Computed values

When Ag2 Hg1 S1 Sn1 Te3 in Cm is calculated with r2SCAN, the lowest optical phonon at the zone centre (negative if imaginary) is 19.73 cm⁻¹. When NiPd5 in P-62m is calculated with r2SCAN, the lowest optical phonon at the zone centre (negative if imaginary) is -233.4 cm⁻¹.